DFT results

When As3 In7 P2 Sb2 (R3m, #160) is calculated with r²SCAN, the lattice constant a is 4.367 Å, the lattice constant c is 75.10 Å, the density is 5.357 g/cm³ and the mean distance to the nearest neighbour is 2.636 Å.
We ran LDA on As2 Br1 H1 Sr4 (R-3m, #166) and found that its hole mass (harmonic mean over directions) is 0.720 m_e.
We ran rMS-RPBEl on Al6 As1 Sb5 (Pmm2, #25) and found that its mean electron mass is 0.21 m_e.
When As3 Cd2 N1 Sn2 (C2, #5) is calculated with GGA-PBEsol, the shear modulus (Hill average) is 24.80 GPa, the Young's modulus (Hill average) is 66.01 GPa, the Poisson's ratio (Hill average) is 0.331, the longitudinal speed of sound in a polycrystal is 4.029 km/s, the transverse speed of sound in a polycrystal is 2.026 km/s and the elastic Debye temperature is 234.2 K.